Simulation summary

[r2SCAN] interstitial F solute at the Σ5 symmetric tilt grain boundary with boundary plane (310) and tilt axis [001] in L1_2-structured Al3Sc, number of solute atoms per unit GB area = 0.95 nm⁻² (remark: not checked against measurements): segregation energy relative to the equivalent site in bulk Al3Sc (negative if bound), most stable site = -1.47 eV